DFT results

a 6-atom Ti cluster on TiN(111), with a full layer of O in the places of the next N, unreacted with the surface; DFT-PBEsol (remark: the same calculation in r2SCAN+rVV10 missed its lab check; its magnetic state differs between methods; an idealized termination); energy of the heaped or upright form less the flat-lying form: 0.53 eV
amorphous phase of In-Ga-Zn-O with 10:1:1 cation stoichiometry, Zn atom (bonded to 4 O; 2.52 Å from the defect) at interstitial H (charge -1; as a hydroxyl; nearest metals Zn at 2.5 Å, In at 2.6 Å, In at 2.7 Å, In at 3.4 Å and In at 3.6 Å); HSE06 on r²SCAN geometries (remark: such values missed their lab check; a learned potential made the glass; it may ionize in a larger cell; metals trap two of the electrons, and in HSE06 such forms are almost never as stable as charge +1; includes a lasting rearrangement of the glass; the sign means little, as η is near 1); ⁶⁷Zn quadrupolar coupling constant C_Q: -19.5 MHz
amorphous In-Ga-Zn oxide (In:Ga:Zn = 1:4:1), In atom (neighbours O at 2.09, 2.17, 2.21, 2.31 and 2.32 Å; H at 1.86 Å; nearest metal Ga at 2.91 Å; 1.86 Å from the defect) at interstitial H (charge -1; as H on metal; nearest metals In at 1.9 Å, In at 2.0 Å, Zn at 2.8 Å, In at 2.9 Å and Ga at 3.2 Å); LAK ΔSCF on r²SCAN geometries (remark: not checked against measurements; a learned potential made the glass; usually not the lowest form at this charge; without the cell's charged background, about 0.2 eV higher per unit of positive charge); In 3d core-level binding energy shift relative to the In average in the defect-free film: -0.06 eV
Mo(NH2)(HI)I3 on Mo/N-terminated β-Mo2N(001); rev-vdW-DF2 (remark: the program warned about an electronic state; some starts fell apart, so it may be short-lived); sum of net atomic Bader charges over the adsorbate: -0.96 e; Δφ on adsorption at 1.08 nm² per adsorbate: -0.54 eV; largest harmonic frequency of the adsorbed species: 3379 cm-1
the gas-phase dissociative electron attachment e⁻ + GeH → Ge⁻ + H; ωB97M-V//ωB97X-D3(BJ) (remark: not checked against measurements); thermochemical threshold at 0 K: 1.65 eV
B segregated at the Σ5 (210)[001] symmetric tilt grain boundary in bcc Mo, most stable interstitial site, solute coverage of 1 atom per 0.89 nm²; DFT-r2SCAN (remark: this method missed its lab check); segregation energy relative to an interstitial site in bulk Mo (negative = favorable segregation): -3.18 eV
surface reaction cyclo[CCHCHCHCH](ads) → cyclo[CCCHCHCH](ads) + H(ads) on CoSi(100) with mixed Co/Si termination; harmonic transition-state theory on rev-vdW-DF2 (remark: this method missed its lab check on barriers); 200 °C forward rate constant, log10(k/s⁻¹): 7.0; 300 °C forward rate constant, log10(k/s⁻¹): 8.0; 400 °C forward rate constant, log10(k/s⁻¹): 8.8; log10 k_b (s⁻¹ per site, unit coverages) at 300 °C: 11.7
reaction Ni(CH2CHCH2)(Cp)* → Ni(CH2CHCH)(Cp)* + H* on Ni-terminated δ-Ni2Si(100) (axes b < a < c); harmonic transition-state theory on rev-vdW-DF2 (remark: this method missed its lab check on barriers); 200 °C forward rate constant, log10(k/s⁻¹): 9.5; 300 °C forward rate constant, log10(k/s⁻¹): 10.0; 400 °C forward rate constant, log10(k/s⁻¹): 10.4; log10 k_b (s⁻¹ per site, unit coverages) at 300 °C: 10.5; log10 γ at 300 °C, γ = reaction probability per gas-surface collision: 0.0